Computed values

Crystal; Space group; Method; Result
CaRuCoSi2; No. 119; DFT-r2SCAN; "lattice constant a 4.026 Å; lattice constant c 9.817 Å; density 5.349 g/cm³; mean distance to the nearest neighbour 2.477 Å; shortest distance between two atoms 2.313 Å"
Co3Zn2Ge2; No. 166; MACE-MPA-0 (machine-learned potential); "elastic constant C44 62.11 GPa; Poisson's ratio (Hill average) 0.323; longitudinal speed of sound in a polycrystal 5.489 km/s; transverse speed of sound in a polycrystal 2.808 km/s; elastic Debye temperature 397.1 K"